Computed values

low-density a-InGaZnO4 model with ρ = 5.53 g·cm⁻³, Zn atom (neighbours O at 1.89, 1.94, 2.07, 2.19 and 2.37 Å; nearest metal Ga at 2.92 Å; 3.93 Å from the defect) at interstitial H (charge 0; as H on metal; nearest metals Zn at 1.7 Å, Zn at 1.8 Å, Ga at 3.1 Å, Zn at 3.4 Å and Ga at 3.6 Å) by LAK on r²SCAN geometries (remark: a learned potential made the glass; the structure isn't a minimum in HSE06; this form is never the stable one in HSE06) → spin-up minus spin-down s-electron count in the atomic PAW sphere -0.003 electrons, on-site p spin magnetisation within the PAW radius -0.001 electrons, net spin of d character in the atom's projector augmented-wave sphere 0.019 electrons